First-principles data

- Al3 Co3 Nb1 Ti1 [Pmm2]: PET-OMat-S (machine-learned potential) formation energy -0.2 eV per atom
- ZrTi2SnS8 [C2/m]: GFN1-xTB (tight binding) density of states within about 0.4 eV of the Fermi level 0.496 states/eV per atom, shear modulus (Hill average) 19.97 GPa, Young's modulus (Hill average) 50.29 GPa, Poisson's ratio (Hill average) 0.259, longitudinal speed of sound in a polycrystal 3.894 km/s, transverse speed of sound in a polycrystal 2.221 km/s
- C₈H₆I₄ [P1̄], under an applied pressure of 3 GPa: HSE06+D3(BJ) (remark: doubtful) electron effective mass 2.87 electron masses
- SbNiF6 [R-3], at 1.5 GPa: BLYP+SOC magnetic moment 0.2 μB per atom
- Ge6SSe4Te [Cm], at 4.5 GPa: r2SCAN meta-GGA theoretical smallest direct gap 0.219 eV
- HfInS2 [R-3m]: HSE06 hybrid DFT theoretical band gap 0.0 eV
- CoPt2Al2 [Imm2]: PET-OMat-S (machine-learned potential) shear modulus (Hill average) 71.32 GPa, Young's modulus (Hill average) 187.7 GPa, Poisson's ratio (Hill average) 0.316, longitudinal speed of sound in a polycrystal 4.731 km/s, transverse speed of sound in a polycrystal 2.454 km/s, elastic Debye temperature 338.4 K
- Co4 Fe3 Sn2 [P3̄m1]: OFR2 magnetic moment 1.5 μB per atom
- Al1 O4 W1 [Cmmm]: r2SCAN meta-GGA lattice constant a 6.340 Å, lattice constant b 6.643 Å, lattice constant c 2.830 Å, density 7.656 g/cm³, mean distance to the nearest neighbour 1.895 Å; vs lab value: Al1 O4 W1 (C2/m): density = 7.69 g/cm³ (single crystal)
- Ge2 Te3 [P3̄1m]: rev-vdW-DF2 volume 29 Å³ per atom
- Ag2 Ba2 S1 Se4 Zr1 [Cm]: MS0 electron effective mass 0.53 electron masses
- Ca2 Ge1 Zn1 [Fm3̄m]: DFT (PBEsol) longitudinal speed of sound in a polycrystal 4.733 km/s, transverse speed of sound in a polycrystal 2.905 km/s, elastic Debye temperature 335.1 K
- Bi2 Fe1 O8 Rh1 [Cmmm]: SevenNet-l3i5 (machine-learned potential) volume 13 Å³ per atom
- Co2 Cu3 W3 [P6̄2m]: MACE-MPA-0 (machine-learned potential) lowest optical phonon at the zone centre (negative if imaginary) 74.84 cm⁻¹
- Ge1 Li2 Mn1 Se4 [I4̄2m], parallel spin configuration: HSE06 hybrid DFT largest spin moment on one atom 4.412 μB
- La1 O12 Sc2 Y5 [P1], under an applied pressure of 3 GPa: PET-MAD-S 1.6+D3(BJ) (machine-learned potential) volume 14 Å³ per atom
- S3 Se2 Sn5 [Immm]: PET-MAD-S 1.6 (machine-learned potential) formation energy -0.4 eV per atom
- Mo4GaTe4Se4 [F-43m]: HSE06 hybrid DFT magnetic moment 0.1 μB per atom
- Zr3Ta4C7 [R3m], -3% biaxial strain in the (0001) plane: r2SCAN meta-GGA lattice constant a 3.128 Å, lattice constant c 56.51 Å, density 11.25 g/cm³, mean distance to the nearest neighbour 2.233 Å, shortest distance from C to its first shell of neighbours 2.204 Å, longest distance from C to its first shell of neighbours 2.319 Å
- CS2 [Pbcn], at 2 GPa: r2SCAN+D3(BJ) volume 22 Å³ per atom
- Ag1 Al5 S7 Se1 [R3m]: HSE06 hybrid DFT volume 19 Å³ per atom
- La1 Si2 Sr1 Zn2 [Pmma]: DFT (PBEsol) volume 22 Å³ per atom
- F6 Mo1 V1 [R3̄]: EV93 magnetic moment 0.6 μB per atom
- Ag1 Bi1 Cu1 O3 [Pc]: HSE06 hybrid DFT theoretical band gap 0.4 eV